DFT results

r2SCAN+D3(BJ)-ATM run on Na₃VTe₄ in I4̄3m finished: directionally averaged hole effective mass (harmonic mean) = 0.323 m_e
GLLB-SC run on NaCdI₃ in R3̄, biaxially strained by +2% in the (0001) plane, cell otherwise fixed (remark: doubtful) finished: directionally averaged hole effective mass (harmonic mean) = 1.222 m_e